crystal	system	method	Bader charge of the reacting W at the TS [e]	Bader charge of the reacting F at the TS [e]
W(110) whose terrace holds 0.9 F atoms per nm²	etch step *WOF + *F → WOF2(g) (the W is an adatom, and takes F from the terrace), 1.13 nm² cell	r2SCAN+rVV10	1.25	-0.69